DFT results

crystal, space group, theory, ΔHf [eV/atom]
Sr5Bi2O2, P4/mmm, mBEEF, -1.9
Ca₂CdSeO₆, "R3̄, No. 148", r²SCAN+D3(BJ)-ATM, -2.0
intermetallic Mg₃Pd₂In, "P4/mmm, No. 123", r²SCAN, -0.5
intermetallic Y₂Au₂Sn, "Immm, No. 71", PBEsol, -0.8
intermetallic Ta₅V, "P4/mmm, No. 123", HSE06, 0.0
Cu₂CdGeSeS₃, "P1, No. 1", PBEsol, -0.4
BaCaGe4O10, P1, SevenNet-l3i5+D3(BJ) (machine-learned potential), -2.1
K₂BaCd₂O₄ (potassium barium cadmium oxide), "C2/m, No. 12", MACE-MPA-0+D3(BJ) (machine-learned potential), -1.6
Tl₃TaTe₄ (thallium tantalum telluride), "I4̄3m, No. 217", PBEsol, -0.2
HfZr₂Se₃S₃, "P1, No. 1", PET-OMat-S+D3(BJ) (machine-learned potential), -1.5
In₆NP₄As, "P3m1, No. 156", OFR2, -0.2
CsAuHgTe2, Cmme, HSE06, -0.6